Within r²SCAN, one impact of a neutral 25 eV Cl atom on Br/Si(100)-(2×1) (two Br per dimer, one on each atom) (normal-incidence trajectory, lateral offset 0.93 Å from Br (2.1 Å above top) and 0.70 Å from Si (at top), T = 0 K) (remark: not checked against measurements; one trajectory, not a mean) is found to have a residual energy change of the relaxed slab with the Cl and everything it emitted, at rest, versus the pristine slab and the isolated projectile of 3.10 eV. Within RPBE on r²SCAN geometries, one impact of a neutral 50 eV Ar atom on Cl-dosed clean Cu(111), 9.1 Cl atoms/nm² (incident along the normal, aimed at a point 0.1 Å from the highest atom, which is Cl, on a line that passes 0.11 Å from Cl 1.6 Å above the top and 1.10 Å from Cu 0.4 Å below the top, slab at 0 K) (remark: not checked against measurements; the adsorbed layer starts crowded, so much of this may come from its strain's release; collision chains can meet their periodic images in this cell; a longer run might end differently; one trajectory, not a mean) is found to have an energy of the relaxed post-impact slab and all outgoing species at rest, relative to the initial slab plus the isolated projectile of -2.18 eV. One impact of a neutral 25 eV Ar atom on hydroxylated monoclinic HfO2(-111), with 2.3 terminal OH and 2.3 bridging OH per nm², after 4.6 exchanges per nm² of OH for F (incident along the normal, aimed at a point 0.1 Å from the highest Hf atom, on a line that passes 1.88 Å from F 0.6 Å above the top and 0.10 Å from Hf 0.4 Å below the top, slab at 0 K) was studied in r²SCAN (remark: not checked against measurements; one trajectory, not a mean; too near zero to tell its sign), where its energy of the relaxed post-impact slab and all outgoing species at rest, relative to the initial slab plus the isolated projectile equals 0.01 eV.